Calculated properties

When Cl₄Lu₂S (Pnna) is calculated with HSE, the theoretical E_gap is 5.1 eV. We ran DD-RSH-CAM with spin-orbit coupling on As₂Ca₃CdS₂Zn (R3m) and found that its theoretical E_gap is 1.8 eV. We ran r²SCAN on Ge₇Si (R3m) and found that its theoretical E_gap is 0.5 eV. We ran HSE on AsO₅Sb (Pnma) and found that its theoretical E_gap is 3.4 eV. We ran HSE on Ag₂BeGeS₄ (Pc) and found that its theoretical E_gap is 2.8 eV. When Al₃Ba₂O₁₈Sb₃Sr₄ (P3̄m1) is calculated with HSE, the theoretical E_gap is 3.8 eV. We ran r²SCAN+rVV10 on CdHgSeTe (I2₁2₁2₁) and found that its theoretical E_gap is 0.2 eV. Experimentally, NbS4Tl3 (I-43m) has a band gap of 2.58 eV. We ran DD-r²SCANH with spin-orbit coupling on NbS₄Tl₃ (Pnma) and found that its theoretical E_gap is 3.1 eV.